r²SCAN gives Y2ScAg3 (P4/mmm) an electric field gradient (EFG) Vzz at yttrium nuclei of -1.37 ×10²¹ V/m², an Y-site field-gradient asymmetry parameter of 0.00, an electric field gradient (EFG) Vzz at scandium nuclei of 0.95 ×10²¹ V/m², a Sc-site field-gradient asymmetry parameter of 0.00, a magnitude of the Sc quadrupole coupling constant of 5.03 MHz and a highest nuclear quadrupole resonance frequency of scandium of 1.08 MHz.